r2SCAN+D3(BJ) run on Y2CBrCl (Cm, No. 8), ordered Cm structure finished: total-energy difference E − E(ordered P1) = -0.005 meV atom⁻¹